Simulation summary

crystal  symmetry  case  theory  remark  principal component of A(¹⁷O) with the smallest absolute value [MHz]  ¹⁷O principal hyperfine coupling constant (middle by magnitude) [MHz]  ¹⁷O principal hyperfine coupling constant (largest in magnitude) [MHz]  A<sub>iso</sub>^core(¹⁷O) [MHz]
monoclinic hafnium(IV) oxide  -  nearest-neighbor O<sub>i</sub>–O<sub>i</sub> pair, charge +1, spin 1/2, about C1 symmetry, nucleus: O with 1 O at 1.37 Å and 3 Hf at 2.18 to 2.35 Å, 1.37 Å from the atom with the most spin  hybrid DFT (HSE06)  -  7.28  13.2  -72.2  19.5
alpha-quartz SiO2  P3221  C on O's site next to C on O's site, charge +1, spin 1/2, about C1 symmetry, nucleus: O with 2 Si at 1.57 to 1.64 Å, 2.98 Å from the atom with the most spin  hybrid DFT (HSE06)  this charge is never the stable one  2.10  2.51  -16.1  4.67
θ-aluminum(III) oxide  -  point defect H<sub>i</sub>, charge 0, spin 1/2, about Cs symmetry, nucleus: O with 4 Al at 1.82 to 2.00 Å, 2.25 Å from the atom with the most spin, mean of 2 alike  hybrid DFT (HSE06)  this charge is never the stable one  -17.6  -17.7  -32.5  3.42